DFT results

alpha-platinum(IV) oxide (space group P6₃mc, No. 186), +1% isotropic strain within the (0001) plane / rev-vdW-DF2 / V/N: 12.0 Å³/atom
ScAgCd₂ (space group Fm-3m, No. 225), -0.8% isotropic strain within the (111) plane / r²SCAN / V/N: 19.4 Å³/atom
Cu4ZrS4 (space group I-42m) / r²SCAN+D3(BJ) / V/N: 18.0 Å³/atom
InGaP2 (space group Cmmm) / r²SCAN+D3(BJ)-ATM / V/N: 23.9 Å³/atom
NaIrS2 (space group P-3m1) / PET-OMAD-S (machine-learned potential) / V/N: 17.8 Å³/atom
Ca₄AsP₁₁ (space group P1, No. 1), -1% isotropic strain within the (100) plane / MACE-MPA-0 (machine-learned potential) / V/N: 22.5 Å³/atom
infinite-layer CaCuO₂ / optB86b-vdW / V/N: 11.7 Å³/atom
Cu₃AsTe₄ (space group P-43m, No. 215), at a pressure of 0.5 GPa / HSE06 / V/N: 26.5 Å³/atom